We ran DFT-PBEsol on tetragonal BaCu$_{2}$S$_{2}$ (remark: doubtful) and found that its m$_{h}$* (harmonic average over directions) is 0.309 m_e.